Simulation summary

Al2MnTi (space group P4/mmm, tetragonal) | PBEsol | bulk modulus B_0 130 GPa
CoFeBa6C8 (space group P-1, triclinic) | PET-OMat-S (machine-learned potential) | bulk modulus B_0 38 GPa
Bi2Ag3CuO6 (space group Pc, monoclinic) | r²SCAN | bulk modulus B_0 97 GPa
GaAlSr2Ba4O2 (space group I4/mmm, tetragonal) | SevenNet-l3i5 (machine-learned potential) | bulk modulus B_0 29 GPa